Compound, Space group, Theory, Remark, Result, experiment
NC grafted onto the Si-polar (111) surface of 3C-SiC strained by +2.5%, -, VASP (PBE), counted from the hydrogen-terminated face, additional surface stress -1.84 N/m, -
ZnS2 (zinc disulfide), P-421m, DD-RSH-CAM with spin-orbit coupling, -, computed band gap 3.41 eV, ZnS2 (Pa-3): band gap = 2.7 eV
+1% strained F-Si(O)-O-Si-CH3 dimer, -, PBE, -, sum of the strain and steric energies 0.49 eV per dimer, -
"SnSe, doped with 10^18.52 cm⁻³ K and 10^18.4 cm⁻³ Pb, grown at 300 °C with anion share 1", -, our DFT code (r²SCAN), an upper limit, log₁₀(compensating charge density/cm⁻³) 12, -